We ran LDA on Pd<sub>Cu</sub> in LaCu<sub>2</sub>Al<sub>3</sub> (space group P6/mmm) (1 in 18) and found that its average DOS within approximately ±0.4 eV of the Fermi level is 0.343 states/eV per atom.